We ran TASK on r²SCAN geometries on In2O3 in the Ia-3 structure with 3.12% substitution of In by Ta (9.5×10²⁰ cm⁻³) (neutral dopant in a periodic supercell, site coordinated by 6 O, undoped r2SCAN lattice parameters, site symmetry 2, without SOC) (remark: the same calculation in HSE06 missed its lab check; another form is close in energy, and other methods may prefer it) and found that its computed Eg(doped) − Eg(undoped), taken between host-like band edges is -0.003 eV.